Simulation summary

Crystal & Symmetry & Theory & Remark & Result \\
\hline
Rb2NaNbF6 & P21/c & r²SCAN & the magnetic order is undecided & net magnetic moment 0.20 μB per atom \\
CaPd₃S₄ & Pm3̄n & r²SCAN & - & density 5.48 g/cm³; energy above competing phases 31 meV/atom; cohesive energy 4.21 eV/atom; states at Fermi level 0.04 per eV per atom \\